Calculated properties

Hf2ON2 (space group P1), oxygen-on-nitrogen antisite defect (O_{N}), 1a site, fractional coordinates 0.5, 0.26, 0.03, growth limit where the defect forms most readily / r²SCAN with HSE06 band edges (remark: further charges may be stable) / formation energy ΔE_f with the Fermi level at the center of the bandgap -0.37 eV
Bi2Ti4O11 (space group C2/c), niobium incorporated on the titanium sublattice (Nb_{Ti}), at (0.05, 0.25, 0.64), Wyckoff 8f, defect E_form minimized over allowed chemical potentials / r²SCAN with HSE06 band edges / formation energy ΔE_f with the Fermi level at the center of the bandgap -0.62 eV
hexagonal RbMgF3 (space group P6_3/mmc), fluorine self-interstitial (F_{i}), growth conditions most conducive to defect formation / r²SCAN with HSE06 band edges / formation energy ΔE_f with the Fermi level at the center of the bandgap 0.86 eV
Hf3GeO8 (space group P-43m), antimony incorporated on the germanium sublattice (Sb_{Ge}), growth conditions most conducive to defect formation / r²SCAN with HSE06 band edges / formation energy ΔE_f with the Fermi level at the center of the bandgap 0.95 eV
RbCdCl3 (space group Pnma), manganese incorporated on the cadmium sublattice (Mn_{Cd}), growth conditions most conducive to defect formation / r²SCAN+rVV10 with HSE06 band edges / formation energy ΔE_f with the Fermi level at the center of the bandgap 0.04 eV
BaMgO2 (space group P4/nmm), potassium incorporated on the barium sublattice (K_{Ba}), growth conditions most conducive to defect formation / r²SCAN with HSE06 band edges (remark: further charges may be stable) / formation energy ΔE_f with the Fermi level at the center of the bandgap -0.58 eV
Sr2In2O5 (space group C2/m), manganese incorporated on the indium sublattice (Mn_{In}), growth conditions most conducive to defect formation / r²SCAN with HSE06 band edges (remark: further charges may be stable) / formation energy ΔE_f with the Fermi level at the center of the bandgap 0.64 eV
LaSiBO5 (space group P3_1), germanium incorporated on the boron sublattice (Ge_{B}), growth conditions most conducive to defect formation / r²SCAN with HSE06 band edges / formation energy ΔE_f with the Fermi level at the center of the bandgap 1.75 eV